Calculated properties

Sn2Ge3C5Si2 (P1) was studied in HSE06 (remark: doubtful: it includes the strain energy of another functional's geometry), where its ΔE_mix vs. Cm SnGe₄Si and Cm SnC₄Si equals 98.68 meV/atom.
Within HSE06, Sn₂Ge₇CSi₂ (P1, No. 1) (remark: doubtful: it includes the strain energy of another functional's geometry) is found to have a ΔE_mix vs. Cm SnGe₄Si and Cm SnC₄Si of 76.34 meV/atom.